Calculated properties

beta-Ga2O3 in C2/m, Ce on Ga's site, octahedral Ga site, charge +1 by HSE06 → on-site force constant of Ce (softest direction) 16.5 eV/Å², on-site force constant of Ce (intermediate direction) 23.0 eV/Å², on-site force constant of Ce (stiffest direction) 28.2 eV/Å²